DFT-r2SCAN run on m-zirconium(IV) oxide, Zr-site La, defect charge of -1 (remark: such values missed their lab check, which had only other elements) finished: Zr 3d binding energy shift relative to defect-free bulk in the initial-state approximation (single atom 3.4 Å from the defect centre) = -0.30 eV, initial-state ΔEB(Zr 3d) w.r.t. perfect crystal (avg. of 2 atoms at r = 3.5 Å from defect center, lower-valued of 2 site types at this r) = -0.25 eV, initial-state Zr 3d core-level binding energy shift relative to the pristine crystal, averaged over 2 atoms at 3.5 Å from the defect center (higher value of 2 inequivalent site types at that distance) = -0.15 eV, initial-state EB(defective) − EB(pristine) for Zr 3d, averaged over 2 atoms 3.6 Å from the defect center = -0.18 eV, Zr 3d binding energy shift relative to defect-free bulk in the initial-state approximation (single atom 4.0 Å from the defect centre) = -0.30 eV